Computed values

| compound | space group | method | remark | theoretical band gap in the presence of spin-orbit coupling [eV] |
|---|---|---|---|---|
| Co2PtSi2 | P4/mbm, no. 127 | r2SCAN meta-GGA | - | 0.00 |
| Y3Rh2Au | P4/mmm, no. 123 | r2SCAN meta-GGA | - | 0.00 |
| YCuMg14O16 | P4/mmm, no. 123 | HSE06 hybrid DFT | - | 2.18 |
| Hf2NbMn9 | R-3m, no. 166 | r2SCAN meta-GGA | - | 0.00 |
| VTe2 | R-3m | r2SCAN+rVV10 | - | 0.00 |
| Sr2CaIn2Sb4 | C2/m, no. 12 | HSE06 hybrid DFT | - | 0.00 |
| Ti4IrZn3 | P4/mmm | r2SCAN meta-GGA | - | 0.00 |
| Na3Pu3SbSe8 | R-3m, no. 166 | r2SCAN+rVV10 | - | 0.00 |
| CuAuGa2 | Imm2 | r2SCAN meta-GGA | - | 0.00 |
| ScPtBi | F-43m, no. 216 | HSE06 hybrid DFT | - | 0.00 |
| Ca6Pd5Sn | Immm, no. 71 | r2SCAN meta-GGA | - | 0.00 |
| Hf5Mn4Cu | P4/mmm, no. 123 | r2SCAN meta-GGA | - | 0.00 |
| Sc2Pt4Si3 | Cmce, no. 64 | r2SCAN meta-GGA | - | 0.00 |
| Sc2Re3Si4 | P41212, no. 92 | r2SCAN meta-GGA | - | 0.00 |
| TbNi4Au | F-43m, no. 216 | r2SCAN meta-GGA | 4f levels left out | 0.00 |
| NaPdHg | Imma, no. 74 | r2SCAN meta-GGA | - | 0.00 |
| Hf2AlGe3 | Amm2 | r2SCAN meta-GGA | - | 0.00 |
| NbTe3 | P21/m, no. 11 | HSE06 hybrid DFT | - | 0.00 |
| Fe3Ir3Ga2 | Pmmm, no. 47 | r2SCAN meta-GGA | - | 0.00 |
| Ra3Mg2Sb4 | C2/m | HSE06 hybrid DFT | - | 0.00 |
| Ti8VSb2 | Immm, no. 71 | r2SCAN meta-GGA | - | 0.00 |
| ScMgNiPt | F-43m, no. 216 | r2SCAN meta-GGA | - | 0.00 |
| LaAu9In2 | R-3m, no. 166 | r2SCAN meta-GGA | - | 0.00 |
| LiScPu2S4 | P2/m, no. 10 | r2SCAN meta-GGA | - | 0.00 |